Calculations on Sc₄RhAgGa₂ [#166] with r²SCAN yield a reflectivity for light of wavelength 450 nm of 38 %, a reflectivity for light of wavelength 550 nm of 41 %, a reflectivity for light of wavelength 633 nm of 42 % and a reflectivity for light of wavelength 650 nm of 42 %.
Calculations on CuAuTe₂ [#122] with r2SCAN+rVV10 yield a reflectivity for light of wavelength 450 nm of 5 %, a reflectivity for light of wavelength 550 nm of 68 %, a reflectivity for light of wavelength 633 nm of 82 % and a reflectivity for light of wavelength 650 nm of 82 %.
Calculations on ZrCoZnIn [#216] with r²SCAN yield a reflectivity for light of wavelength 450 nm of 49 %, a reflectivity for light of wavelength 550 nm of 48 %, a reflectivity for light of wavelength 633 nm of 51 % and a reflectivity for light of wavelength 650 nm of 51 %.
Calculations on TiTa4B6 [Cmmm] with r²SCAN yield a reflectivity for light of wavelength 450 nm of 45 %, a reflectivity for light of wavelength 550 nm of 51 %, a reflectivity for light of wavelength 633 nm of 55 % and a reflectivity for light of wavelength 650 nm of 56 %.
Calculations on Ti2Co2Au [P4/mbm] with r²SCAN yield a reflectivity for light of wavelength 450 nm of 58 %, a reflectivity for light of wavelength 550 nm of 54 %, a reflectivity for light of wavelength 633 nm of 54 % and a reflectivity for light of wavelength 650 nm of 54 %.
With r²SCAN, we obtain for L12 ZrAl₃ a reflectivity for light of wavelength 450 nm of 49 %, a reflectivity for light of wavelength 550 nm of 44 %, a reflectivity for light of wavelength 633 nm of 46 % and a reflectivity for light of wavelength 650 nm of 47 %.
Calculations on Ca₄Ag₂AuIn [#166] with r²SCAN yield a reflectivity for light of wavelength 450 nm of 40 %, a reflectivity for light of wavelength 550 nm of 43 %, a reflectivity for light of wavelength 633 nm of 69 % and a reflectivity for light of wavelength 650 nm of 72 %.
Calculations on MgAu₃Zn₄ [#71] with r²SCAN yield a reflectivity for light of wavelength 450 nm of 72 %, a reflectivity for light of wavelength 550 nm of 76 %, a reflectivity for light of wavelength 633 nm of 81 % and a reflectivity for light of wavelength 650 nm of 82 %.